1. a-InGaZnO4, O atom (neighbours Ga at 1.85 Å (which has 4 O), In at 2.13 Å (5 O), In at 2.22 Å (6 O)), defect-free, quenched sample 1, rearranged to a lower-energy structure, broadened by 1 eV, energy axis aligned to the experimental ZnO peak: LAK with a full core hole on r²SCAN geometries (remark: such values missed their lab check; a learned potential made the glass) O K-edge onset energy (σ = 0.25 Mb) 531.45 eV, intensity-weighted mean energy of the O K-edge absorption (528–548 eV) 538.33 eV, position of the 1st of 3 absorption peaks at the O K edge 533.1 eV, O K-edge absorption peak energy (2nd of 3 peaks) 535.7 eV, O K-edge absorption peak energy (3rd of 3 peaks) 539.5 eV